[transition-state theory on r²SCAN+rVV10] B/NiAl(110) (single adatom, bare surface) (remark: this method missed its lab check on barriers): surface-diffusion hop rate per path, lowest-barrier direction, 25 °C = 2.4e-13 s⁻¹, surface-diffusion hop rate per path, lowest-barrier direction, 100 °C = 3.6e-08 s⁻¹, surface-diffusion hop rate per path, lowest-barrier direction, 250 °C = 0.029 s⁻¹, surface-diffusion hop rate per path, lowest-barrier direction, 400 °C = 55 s⁻¹
[transition-state theory on RPBE with r²SCAN+rVV10's prefactor] a single W adatom on Cu(100) with Pd in a quarter of its top layer (remark: not checked against measurements; functionals disagree on its spin; the added element's arrangement is assumed): surface-diffusion hop rate per path, lowest-barrier direction, 25 °C = 1.4 s⁻¹, surface-diffusion hop rate per path, lowest-barrier direction, 100 °C = 420 s⁻¹, surface-diffusion hop rate per path, lowest-barrier direction, 250 °C = 280000 s⁻¹, surface-diffusion hop rate per path, lowest-barrier direction, 400 °C = 1e+07 s⁻¹
[transition-state theory on HSE06//r²SCAN+rVV10 with r²SCAN+rVV10's prefactor] a single Mn adatom on monolayer WS2 (remark: the same calculation in r2SCAN+rVV10 missed its lab check on barriers; functionals disagree on its spin; only a scale, as the barrier is under 3 kT): surface-diffusion hop rate per path, lowest-barrier direction, 25 °C = 2.6e+12 s⁻¹, surface-diffusion hop rate per path, lowest-barrier direction, 100 °C = 2.7e+12 s⁻¹, surface-diffusion hop rate per path, lowest-barrier direction, 250 °C = 2.8e+12 s⁻¹, surface-diffusion hop rate per path, lowest-barrier direction, 400 °C = 2.9e+12 s⁻¹
[transition-state theory on PBEsol] one Al adatom on strained Ti(0001) (ε_xx = ε_yy = +3%) (remark: not checked against measurements; the program warned about an electronic state; only a scale, as the barrier is under 3 kT): surface-diffusion hop rate per path, lowest-barrier direction, 25 °C = 2.4e+11 s⁻¹, surface-diffusion hop rate per path, lowest-barrier direction, 100 °C = 4.3e+11 s⁻¹, surface-diffusion hop rate per path, lowest-barrier direction, 250 °C = 8.4e+11 s⁻¹, surface-diffusion hop rate per path, lowest-barrier direction, 400 °C = 1.2e+12 s⁻¹
[transition-state theory on RPBE with r²SCAN+rVV10's prefactor] a single Au adatom on Ir(111) under 3% of biaxial tension (remark: not checked against measurements; only a scale, as the barrier is under 3 kT): surface-diffusion hop rate per path, lowest-barrier direction, 400 °C = 9.3e+10 s⁻¹
[transition-state theory on r²SCAN+rVV10] single Al atom adsorbed on clean WC(0001) with W as the outermost layer (remark: this method missed its lab check on barriers; only a scale, as the barrier is under 3 kT): surface-diffusion hop rate per path, lowest-barrier direction, 100 °C = 2.5e+11 s⁻¹, surface-diffusion hop rate per path, lowest-barrier direction, 250 °C = 5.2e+11 s⁻¹, surface-diffusion hop rate per path, lowest-barrier direction, 400 °C = 7.8e+11 s⁻¹
[transition-state theory on PBEsol with r²SCAN+rVV10's prefactor] single Na atom adsorbed on the bare (-111) surface of monoclinic ZrO2 (remark: the same calculation in r2SCAN+rVV10 missed its lab check on barriers): surface-diffusion hop rate per path, lowest-barrier direction, 25 °C = 110000 s⁻¹, surface-diffusion hop rate per path, lowest-barrier direction, 100 °C = 3.8e+06 s⁻¹, surface-diffusion hop rate per path, lowest-barrier direction, 250 °C = 2.1e+08 s⁻¹, surface-diffusion hop rate per path, lowest-barrier direction, 400 °C = 1.9e+09 s⁻¹
[transition-state theory on PBEsol with r²SCAN+rVV10's prefactor] single Na adatom on 4H-SiC(0001), with one H on each top Si atom (remark: the same calculation in r2SCAN+rVV10 missed its lab check on barriers): surface-diffusion hop rate per path, lowest-barrier direction, 25 °C = 6.4e+10 s⁻¹